Calculated properties

individual Bi atom on the (110) surface of Al / RPBE (remark: the same calculation in r2SCAN+rVV10 missed its lab check on metal adatoms) / adatom adsorption energy, E_ads = E(slab+atom) − E(slab) − E(atom) -2.931 eV
[Ru(C10H12N2O8)(H2O)]²⁻ in aqueous solution, octahedral, singlet, ligand bound by 2 amine N and 3 carboxyl O; ligand, in any protonation state: ethylenediaminetetraacetate / ωB97M-V/SMD//B3LYP-D4 with no outer waters / highest occupied MO energy -7.169 eV / ε_LUMO (orbital may be diffuse) 0.933 eV / continuum solvation energy -762.0 kJ mol⁻¹ / μ (center-of-mass origin) 14.88 D
amorphous In-Zn-O with In:Zn = 1:5, Zn atom (bonded to 4 O; 2.62 Å from the defect) at interstitial H (charge +1; as a hydroxyl; nearest metals Zn at 2.4 Å, Zn at 2.6 Å, Zn at 2.6 Å, Zn at 2.8 Å and Zn at 2.9 Å) / LAK on r2SCAN geometries (remark: such values missed their lab check; a learned potential made the glass; includes a lasting rearrangement of the glass) / electric quadrupole interaction constant C_Q(⁶⁷Zn) 23.6 MHz
Ge-doped BP (F-43m, 3.12% of P sites substituted, 1.3×10²¹ cm⁻³), periodic dopants in the neutral charge state, lattice vectors of the r2SCAN-relaxed undoped host, spin-orbit effects omitted / HSE06 on r2SCAN geometries (remark: not checked against measurements) / number of valence-band holes per acceptor 1 / calculated energy gap of the pure host crystal 1.963 eV
amorphous In-Zn-O with In:Zn = 5:1, O atom (bonded to 4 In at 2.15 to 2.20 Å), defect-free quenched configuration #7 / r2SCAN with semicore states (remark: such values missed their lab check; a learned potential made the glass; the sign means little, as η is near 1) / ¹⁷O quadrupolar coupling constant C_Q 1.97 MHz
reaction H2O2 + SiF(OH)2(CH2SiH3) → H2O + SiF(OH)2(OCH2SiH3) in aqueous solution, 1 M undissociated species in pure water, implicit solvent only / DLPNO-CCSD(T)/CBS//B3LYP-D4 plus ωB97M-V/SMD solvation (remark: checked against only a few measurements) / ΔrG(25 °C) -308.5 kJ mol⁻¹
bare TiN(100), intact adsorbed SiMeCl3, coverage 0.86 per nm² / r2SCAN on r2SCAN+rVV10 geometries (remark: at best metastable, as a reacted form is lower) / work function of the adsorbate-covered surface 3.40 eV
TaF5 adsorbed on Al-terminated Al3Ta(110) precovered with 2.9 C2H5 per nm², 1.4 nm² cell / rev-vdW-DF2 / shortest tantalum-tantalum bond from adsorbate to surface 2.70 Å / closest Ta(ads)–Al(surf) contact 2.97 Å / closest F(ads)–Al(surf) contact 1.80 Å / length of the longest Ta-F bond within the adsorbed species 2.21 Å
ruthenium(0001) carrying a quarter monolayer of oxygen in hcp hollows, (2×2), band of the umbrella of CH3 bonded to N (mixed with the antisymmetric deformation of CH3 bonded to N; 7 modes per cell) at the reacting site after the step Hf(NMe2)4 → Hf(NMe2)3* + NMe2*, cell area 1.0 nm² / r2SCAN+rVV10 (remark: not checked against measurements; the product may have lower forms) / IR band intensity per simulation cell (electric field along the surface normal) 1.3 km/mol
amorphous Hf2Si2O5N2, reaction Hf-O + NH3 → Hf-NH2 + H-O of one molecule with one Hf-O bond, at one 2.24 Å bond picked for a low transition state, with the attacked Hf bonded to 6 O, and the leaving O to 1 Si and 2 Hf at angles of 98° and 142° to the bond, in the product / r2SCAN+rVV10 (remark: a learned potential made the glass; other bonds change too) / Bader charge on the attacked Hf atom 2.62 e / leaving O Bader charge -1.49 e / AIM charge on the nitrogen atom from the reactant molecule -1.46 e / q_Bader(transferred H) 0.67 e
monolayer TaOBr2 in the NbOI2 structure, relaxed from a polar initial structure / r2SCAN+rVV10 (remark: not checked against measurements; it has no polar well) / vertical distance between the topmost and bottommost atoms 4.23 Å
gas-phase ion-pair formation e⁻ + Sn(OH)(iPr-amd) → Sn(iPr-amd)⁺ + OH⁻ + e⁻, iPr-amd: N,N'-diisopropylacetamidinato / PBE0-D3(BJ)//ωB97X-D3(BJ) (remark: not checked against measurements) / reaction threshold energy from thermochemistry at 0 K 7.72 eV
the reaction MoCp2Cl2* + Zn* → MoCp2Cl* + ZnCl* on Mo(110) / r2SCAN+rVV10//rev-vdW-DF2 (remark: the same calculation in rev-vdW-DF2 missed its lab check; the barrier may be far too high, as the path may not begin at the reactant's lowest pose; DFT didn't follow the whole path) / activation energy relative to the separately adsorbed reactants 1.80 eV
Zn(C2H5)2 adsorbed on Ir(111) precovered with 1.9 hfac per nm², 1.61 nm² cell, hfac: hexafluoroacetylacetonate / r2SCAN+rVV10//rev-vdW-DF2 (remark: the same calculation in rev-vdW-DF2 missed its lab check on clean surfaces; an adsorbed state may be short-lived; it may split as it lands; the clean surface's cell may differ in width) / weakening of adsorption relative to the clean surface (positive if weaker) -0.07 eV
wurtzite AlN in P63mc, interstitial Al, net spin 0 μB at charge +1 and 1 μB at charge 0 / DD-r2SCAN (remark: such values missed their lab check) / emission FWHM at 0 K for hole capture in charge state 0 0.51 eV
C in Fd-3m, interstitial C next to interstitial H, charge 0, Cs symmetry, local vibrational mode: the 3rd highest of 7, a bend or wag of H across its bond to C / RPBE at r2SCAN's lattice / harmonic frequency ω 1774 cm^-1
the reaction SiClCH3* → CH3* + SiCl* on Si/Ti-terminated C54-TiSi2(131) (axes a < b < c) / rev-vdW-DF2 / r(C···Si) of the scissile bond in the transition structure 2.27 Å / absolute value of the transition-state imaginary frequency, frozen slab 252 cm^-1 / Q_ads^TS (Bader, net) -0.75 e / zero-point energy correction to the forward activation energy -0.06 eV
monoclinic hafnium oxide in No. 14, Zr substitutional on Hf next to a F substitutional on O, ground-state configuration in each charge state / HSE06 (remark: not checked against measurements) / ΔE^f (q = +1, EF = Ev, hydrostatic, ΔV/V0 = -1.5%) 5 meV / ΔE^f (q = +1, EF = Ev, hydrostatic, ΔV/V0 = +1.5%) -22 meV / change in defect formation energy at -2% biaxial strain in the (001) plane for charge state +1, with the Fermi level at the VBM -58 meV / change in defect formation energy at +2% biaxial strain in the (001) plane for charge state +1, with the Fermi level at the VBM -13 meV / change in defect formation energy at -1% strain under uniaxial stress along [100], charge state +1, Fermi level at the VBM -27 meV / change in defect formation energy at +1% strain under uniaxial stress along [100], charge state +1, Fermi level at the VBM 22 meV
InAl3As4 in No. 215, Sr substitutional on Al, alloy with ordered site occupancies / DD-RSH-CAM (remark: a further charge may be stable; this method missed its lab check) / maximum stable charge state, q_max 0.00 e / q_min (lowest stable charge state) -1 e
amorphous InGaZnO4 surface carrying 6.9 × 10¹⁴ OH/cm², band of the O-H stretch of OH bonded to two Zn (one mode per cell) at the reacting site before the step O-H* + TiCl4 → O-TiCl3* + HCl, cell area 1.2 nm² / PBEsol (remark: one small patch, and a learned potential made the glass) / mean bond distance of the stretching bonds 0.976 Å
tetragonal germanium dioxide, N substitutional on O next to an As substitutional on Ge, charge +1, spin 1/2, about Cs symmetry, nucleus: Ge with 5 O at 1.86 to 1.88 Å and 1 N at 1.97 Å, 1.97 Å from the atom with the most spin / HSE06 (remark: the isotropic part lacks core polarization) / ⁷³Ge Fermi contact hyperfine interaction 11.5 MHz / b(⁷³Ge) (hyperfine tensor with A∥ = a + 2b) 0.40 MHz
amorphous Ga-Zn-O with Ga:Zn = 1:2, O atom (bonded to 1 Ga and 2 Zn; 2.77 Å from the defect) at interstitial H (charge +1; as a hydroxyl; nearest metals Zn at 2.4 Å, Zn at 2.4 Å, Zn at 2.4 Å, Ga at 2.6 Å and Zn at 2.8 Å) / r²SCAN (remark: not checked against measurements; a learned potential made the glass; includes a lasting rearrangement of the glass; without the cell's charged background, about 0.2 eV higher per unit of positive charge; with the core hole its sign may differ) / initial-state contribution to the O 1s binding energy shift from the average over O atoms in the defect-free film -0.72 eV / initial-state O 1s core-level shift (CLS) from the same atom's binding energy in the pristine structure -0.28 eV
diffusion of the O interstitial or interstitialcy along the Σ13 (31-40) twin boundary in WC-type TaN / PBEsol (remark: not checked against measurements) / activation energy for migration along [0001] 2.21 eV / activation energy for migration along [5-720] 6.55 eV / migration barrier along the easiest direction, referenced to bulk -1.39 eV / migration barrier in the easiest direction minus the bulk's, plus the segregation energy -5.04 eV
theta-Al2O3 in C2/m, F on O's site next to Ga on Al's site, charge 0, spin 1/2, on the Al site with 4 O at a mean 1.77 Å and the O site with 3 Al at a mean 1.83 Å, about Cs symmetry, nucleus: O with 1 Ga at 1.89 Å and 3 Al at 1.89 to 1.92 Å, 1.89 Å from the atom with the most spin / DD-PBE0 on HSE06 geometries (remark: this charge is never the stable one) / ¹⁷O isotropic hyperfine coupling constant -132 MHz / anisotropic part b of the ¹⁷O hyperfine interaction (A∥ = a_iso + 2b) -14.4 MHz / ¹⁷O NQCC -0.86 MHz / Voronoi atomic spin population ρ 0.093 electrons